Calculations on a (010) slab of CoErGe2 (space group No. 63) with r²SCAN yield an adsorption energy of the undissociated H2 molecule with the r²SCAN meta-GGA of -0.16 eV.
Calculations on a (10-17) slab of Y4TeS2 (space group No. 166) with r²SCAN yield an adsorption energy of the undissociated H2 molecule with the r²SCAN meta-GGA of -0.24 eV.